1. BeCd2Te3 [P3m1], (0001) plane strained biaxially by -2.4%: evGW0@r2SCAN calculated band gap 2.00 eV